First-principles data

ferroelectric orthorhombic hafnium oxide, fluorine dopant on an oxygen site paired with an aluminum dopant on a hafnium site, most favourable atomic arrangement for each defect charge by HSE (remark: not checked against measurements) → relaxation volume for q = -2, EF at the VBM -2.5 Å3, relaxation volume ΔV_rel of the -2 charge state, Fermi energy at the conduction band edge -5.3 Å3, gradient of formation energy against tensile biaxial strain, (001) plane, charge -2, p-type limit (EF at VBM) -15 meV/%, strain derivative of the defect formation energy under uniaxial tension along [100], charge state -2, Fermi level at the VBM 29 meV/%
diamond cubic silicon, interstitial carbon atom paired with substitutional arsenic, most favourable atomic arrangement for each defect charge by r²SCAN → relaxation volume ΔV_rel of the 0 charge state 8.8 Å3, (dE_f/dε_∥)_min over orientations, (001) biaxial strain, tension positive, q = 0 -154 meV/%, biaxial strain coefficient of the defect formation energy ((001) plane, tensile positive), highest value over all orientations, charge state 0 106 meV/%, strain derivative of the defect formation energy for uniaxial stress along [110] (tensile strain positive), charge state 0, minimum over defect orientations -90 meV/%, rate of change of the formation energy with uniaxial-stress tensile strain along [110], q = 0, highest value over orientations 89 meV/%
wurtzite GaN [P63mc], As on N's site next to a vacancy of N, in its lowest form at each charge by HSE (remark: not checked against measurements) → relaxation volume for q = +1, EF at the VBM 16.3 Å3, relaxation volume ΔV_rel of the +1 charge state, Fermi energy at the conduction band edge 22.4 Å3, gradient of formation energy against tensile biaxial strain, (001) plane, charge +1, p-type limit (EF at VBM) -280 meV/%, minimum ∂E_form/∂ε over orientations, uniaxial tension along [100] with lateral relaxation, charge state +1, Fermi level at Ev -131 meV/%, max. dE_f/dε over orientations (uniaxial stress ∥ [100], tensile ε > 0, q = +1, EF = E_VBM) -56 meV/%
tetragonal molybdenum disilicide, tantalum dopant on a molybdenum site by RPBE (remark: not checked against measurements) → relaxation volume ΔV_rel 3.3 Å3, strain derivative of the formation energy under tensile biaxial strain in the (001) plane -32 meV/%, strain coefficient of the formation energy for uniaxial stress along [100], tension positive -12 meV/%
beta-gallium oxide [C2/m], nitrogen dopant on an oxygen site paired with a nitrogen dopant on an oxygen site, most favourable atomic arrangement for each defect charge by DD-r2SCAN (remark: not checked against measurements) → relaxation volume for q = +2, EF at the VBM 5.7 Å3, relaxation volume ΔV_rel of the +2 charge state, Fermi energy at the conduction band edge 20.0 Å3, gradient of formation energy against tensile biaxial strain, (001) plane, charge +2, p-type limit (EF at VBM) -34 meV/%, strain derivative of the defect formation energy under uniaxial tension along [100], charge state +2, Fermi level at the VBM 75 meV/%
beta-silicon nitride, hafnium dopant on a silicon site, most favourable atomic arrangement for each defect charge by DD-r2SCAN (remark: not checked against measurements) → relaxation volume ΔV_rel of the 0 charge state 12.1 Å3, strain derivative of the formation energy in charge state 0 under tensile biaxial strain in the (001) plane -262 meV/%, strain derivative of the defect formation energy for uniaxial stress along [100] (tensile strain positive), charge state 0, minimum over defect orientations -128 meV/%, rate of change of the formation energy with uniaxial-stress tensile strain along [100], q = 0, highest value over orientations -49 meV/%
wurtzite aluminum nitride, germanium dopant on an aluminum site paired with a boron dopant on an aluminum site, most favourable atomic arrangement for each defect charge by DD-r2SCAN (remark: not checked against measurements) → relaxation volume for q = +1, EF at the VBM -9.6 Å3, relaxation volume ΔV_rel of the +1 charge state, Fermi energy at the conduction band edge -2.6 Å3, gradient of formation energy against tensile biaxial strain, (001) plane, charge +1, p-type limit (EF at VBM) 311 meV/%, minimum ∂E_form/∂ε over orientations, uniaxial tension along [100] with lateral relaxation, charge state +1, Fermi level at Ev 106 meV/%, max. dE_f/dε over orientations (uniaxial stress ∥ [100], tensile ε > 0, q = +1, EF = E_VBM) 119 meV/%
theta-alumina, oxygen–aluminum divacancy, most favourable atomic arrangement for each defect charge by r²SCAN (remark: not checked against measurements) → relaxation volume ΔV_rel of the 0 charge state -3.7 Å3
disilicon dinitride oxide [Cmc21], oxygen-on-nitrogen antisite defect paired with an oxygen-on-nitrogen antisite defect, most favourable atomic arrangement for each defect charge by DD-r2SCAN (remark: not checked against measurements) → relaxation volume for q = -2, EF at the VBM 10.5 Å3, relaxation volume ΔV_rel of the -2 charge state, Fermi energy at the conduction band edge -9.8 Å3, gradient of formation energy against tensile biaxial strain, (001) plane, charge -2, p-type limit (EF at VBM) -102 meV/%, strain derivative of the defect formation energy under uniaxial tension along [100], charge state -2, Fermi level at the VBM -7 meV/%
diamond-cubic germanium, interstitial oxygen atom paired with an interstitial fluorine atom, most favourable atomic arrangement for each defect charge by r²SCAN → relaxation volume for q = +1, EF at the VBM 25.8 Å3, relaxation volume ΔV_rel of the +1 charge state, Fermi energy at the conduction band edge 33.2 Å3, minimum dE_f/dε over defect orientations for biaxial tensile strain in the (001) plane, q = +1, EF at the VBM -155 meV/%, maximum dE_f/dε over defect orientations for biaxial tensile strain in the (001) plane, q = +1, EF at the VBM -142 meV/%, minimum ∂E_form/∂ε over orientations, uniaxial tension along [110] with lateral relaxation, charge state +1, Fermi level at Ev -108 meV/%, max. dE_f/dε over orientations (uniaxial stress ∥ [110], tensile ε > 0, q = +1, EF = E_VBM) -32 meV/%
InGaZnO4 [P2/m], W on In's site next to interstitial F, with its cations ordered, in its lowest form at each charge by HSE (remark: not checked against measurements) → relaxation volume for q = +2, EF at the VBM 11.9 Å3, relaxation volume ΔV_rel of the +2 charge state, Fermi energy at the conduction band edge 19.3 Å3, gradient of formation energy against tensile biaxial strain, (001) plane, charge +2, p-type limit (EF at VBM) 84 meV/%, strain derivative of the defect formation energy under uniaxial tension along [100], charge state +2, Fermi level at the VBM 54 meV/%
periclase (magnesium oxide), interstitial hydrogen atom paired with an aluminum dopant on a magnesium site, most favourable atomic arrangement for each defect charge by HSE (remark: not checked against measurements) → relaxation volume ΔV_rel of the 0 charge state 6.8 Å3, (dE_f/dε_∥)_min over orientations, (001) biaxial strain, tension positive, q = 0 -127 meV/%, biaxial strain coefficient of the defect formation energy ((001) plane, tensile positive), highest value over all orientations, charge state 0 -35 meV/%, strain derivative of the defect formation energy for uniaxial stress along [110] (tensile strain positive), charge state 0, minimum over defect orientations -77 meV/%, rate of change of the formation energy with uniaxial-stress tensile strain along [110], q = 0, highest value over orientations -12 meV/%
β-silicon carbide, interstitial ruthenium atom, lowest-energy state along the hop path by HSE (remark: a rival form or path lies close; not checked against measurements) → relaxation volume for q = +2, EF at the VBM 12.3 Å3, relaxation volume ΔV_rel of the +2 charge state, Fermi energy at the conduction band edge 11.5 Å3
m-zirconia, zirconium vacancy defect paired with a chlorine dopant on an oxygen site, most favourable atomic arrangement for each defect charge by r²SCAN (remark: not checked against measurements) → relaxation volume for q = -3, EF at the VBM 9.9 Å3, relaxation volume ΔV_rel of the -3 charge state, Fermi energy at the conduction band edge 9.6 Å3, gradient of formation energy against tensile biaxial strain, (001) plane, charge -3, p-type limit (EF at VBM) -200 meV/%, strain derivative of the defect formation energy under uniaxial tension along [100], charge state -3, Fermi level at the VBM -138 meV/%
HZO [Pc], interstitial nitrogen atom, chemically ordered alloy, most stable configuration on the diffusion path by r²SCAN (remark: a rival form or path lies close; not checked against measurements) → relaxation volume for q = +3, EF at the VBM 9.8 Å3, relaxation volume ΔV_rel of the +3 charge state, Fermi energy at the conduction band edge 16.1 Å3
cubic diamond (carbon), substitutional rhenium, most favourable atomic arrangement for each defect charge by r²SCAN → relaxation volume for q = +1, EF at the VBM 14.8 Å3, relaxation volume ΔV_rel of the +1 charge state, Fermi energy at the conduction band edge 15.6 Å3, gradient of formation energy against tensile biaxial strain, (001) plane, charge +1, p-type limit (EF at VBM) -743 meV/%, strain derivative of the defect formation energy under uniaxial tension along [110], charge state +1, Fermi level at the VBM -366 meV/%